DFT results

harmonic transition-state theory on optB88-vdW//rev-vdW-DF2 predicts that CCHCH2CHC(ads) → CCHCHCHC(ads) + H(ads) on the Pt(111) surface (remark: the same calculation in rev-vdW-DF2 missed its lab check on barriers) has a log10 of the forward rate coefficient in s⁻¹ at 200 °C of 2.2, a log10 of the forward rate coefficient in s⁻¹ at 300 °C of 4.1, a log10 of the forward rate coefficient in s⁻¹ at 400 °C of 5.5 and a log10(k_rev/s⁻¹) at 300 °C, per site at unit coverages of 2.4.
harmonic transition-state theory on optB88-vdW//rev-vdW-DF2 predicts that the breakup of surface-bound Ir(CH2CHCH2)3 into adsorbed Ir(CH2CHCH2)2 and CH2CHCH2 fragments on the (111) face of iridium already carrying 5.6 NH per square nanometer (surface cell area 1.61 nm²) (remark: the same calculation in rev-vdW-DF2 missed its lab check on clean surfaces' barriers; the layer has a lower arrangement that the search missed; the search may have missed a lower arrangement of the layer; no saddle, and the path may rise further; may be too fast, as any rise to the separated fragments isn't counted) has a log10 of the forward rate coefficient in s⁻¹ at 200 °C of 3.8, a log10 of the forward rate coefficient in s⁻¹ at 300 °C of 5.2 and a log10 of the forward rate coefficient in s⁻¹ at 400 °C of 6.2.
harmonic transition-state theory on rev-vdW-DF2 gives the formation of RhO* and hfac* from RhO(hfac)* on the Rh(100) substrate (hfac: hexafluoroacetylacetonate) (remark: this method missed its lab check on barriers; an earlier saddle may be higher) a log10 of the forward rate coefficient in s⁻¹ at 200 °C of 7.2, a log10 of the forward rate coefficient in s⁻¹ at 300 °C of 8.1, a log10 of the forward rate coefficient in s⁻¹ at 400 °C of 8.8 and a log10(k_rev/s⁻¹) at 300 °C, per site at unit coverages of 9.8.
harmonic transition-state theory on optB88-vdW//rev-vdW-DF2 gives the dissociation of adsorbed SiH4 into adsorbed SiH3 and H on the Cl-covered, Si-terminated TaSi2(10-12) surface (9.2 Cl nm⁻²) (surface cell area 1.53 nm²) (remark: the same calculation in rev-vdW-DF2 missed its lab check on clean surfaces' barriers; the surface itself rearranges; an adsorbed state may be short-lived; the layer has a lower arrangement that the search missed; the layer rearranges into a higher form than its reference, and a lower one may exist; may include a further rebuilding of the surface; the layer is metastable) a log10 of the forward rate coefficient in s⁻¹ at 200 °C of -2.9, a log10 of the forward rate coefficient in s⁻¹ at 300 °C of -0.8 and a log10 of the forward rate coefficient in s⁻¹ at 400 °C of 0.8.